formula  symmetry  system  method  remark  result
MoRu5Co  P3m1  Cu-on-Ru substitution (CuRu) (site 4 of 10), dopant: Cu, 3.33%  GGA-PBEsol  -  a-axis lattice constant 2.683 Å; c 29.60 Å; mean dopant-site bond length (CN = 12) 2.659 Å; relative change in volume per atom -0.295 %
PbTiO3  P21/m  Bi substituting for Pb, 1 in 6  GGA-PBEsol  -  cell spin magnetic moment 1 μB; largest local spin magnetic moment μ_spin 0.123 μB
La3Pt2NiSn3  P-62m  -  HSE  -  density of states N(E) averaged over approximately EF ± 0.2 eV 0.276 states/eV per atom
Ca4NiO6  R-3c  -  r2SCAN+rVV10  -  E_form -2.70 eV per atom
V3Mo4  I4/mmm  (100) slab, film thickness 6.1 Å  GGA-PBEsol  -  workfunction 4.06 eV
AlB2N3  Pm  Sb-on-N substitution (SbN) (site 4 of 6), on 1 of 36 sublattice sites  GGA-PBEsol  doubtful: the cell isn't fully relaxed  substitution energy E_sub 9.51 eV
ordered Ba0.5Ca0.5Ni2Ge  P-6m2  -  PET-OMat-S (machine-learned potential)  -  GH 30.94 GPa; modulus of elasticity (Hill average) 80.66 GPa; elastic constant C11 170.8 GPa; elastic constant C12 76.36 GPa; elastic constant C13 19.38 GPa; elastic constant C33 93.74 GPa
Ag2InSnTe4  I-42m  Al substituting for Sn, 1 in 4  GGA-PBEsol  -  substitution energy E_sub -0.86 eV